crystal  space group  theory  result
ZnMoN2  P63/mmc  PET-MAD-S 1.6+D3(BJ) (machine-learned potential)  ΔH<sub>f</sub> -0.51 eV/atom
LiPdH  P4/mmm, tetragonal  DFT-LDA  calculated energy gap 0.00 eV